Computed values

optB88-vdW run on HfRh (P21/m) finished: density of states within about 0.4 eV of the Fermi level = 0.627 states/eV per atom
r2SCAN+rVV10 run on Cu4FeS4 (I-42m) finished: theoretical band gap = 0.0 eV
r2SCAN run on Sb2Ga2S5Se (C2) finished: theoretical band gap = 1.5 eV
PET-OMAD-S (machine-learned potential) run on Ca3SrS4 (P4/mmm) finished: formation energy = -2.2 eV/atom
HSE06 run on SrKI3 (Cmcm), external pressure of 4 GPa finished: theoretical band gap = 4.4 eV
HISS run on TlTa3 (P4/mmm) finished: volume = 19 Å³/atom
vdW-DF-cx run on CrN (I4/mmm) finished: magnetic moment = 0.0 μB/atom
r2SCAN run on ZrCdAg2S4 (I-42m) finished: theoretical band gap = 1.6 eV
r2SCAN run on HgAu2Pt (Cmm2) finished: volume = 18 Å³/atom
AM05 run on MnCuGa (P63/mmc) finished: magnetic moment = 1.0 μB/atom
LDA run on InPt2Mg (I4/mmm), biaxial ε∥ = -3%, (001) plane finished: volume = 15 Å³/atom
r2SCAN run on Co2CaSi2 (I4/mmm) finished: density of states within about 0.2 eV of the Fermi level = 0.349 states/eV per atom, Drude plasma energy (mean over directions) = 4.111 eV, Drude plasma energy (in the basal plane) = 3.677 eV, Drude plasma energy (along c) = 4.864 eV, resistivity times mean free path, ρλ (mean over directions) = 16.43 10⁻¹⁶ Ω m², resistivity times mean free path, ρλ (in the basal plane) = 19.12 10⁻¹⁶ Ω m²